## SnNiPtLa in R3m, No. 160
DFT (PBEsol) results
elastic modulus C13: 66.51 GPa
elastic modulus C33: 105.4 GPa
elastic modulus C44: 28.98 GPa
direction-averaged ωp: 4.526 eV
Drude plasma frequency for light polarized in the basal plane: 5.126 eV
Drude plasma energy ħω_p along the c axis: 2.986 eV

## Al2NbTi in P4/mmm, No. 123
DFT (r2SCAN) results
elastic modulus C13: 107.8 GPa
elastic modulus C33: 194.4 GPa
elastic modulus C44: 127.6 GPa
polycrystalline Poisson's ratio ν (Hill average): 0.287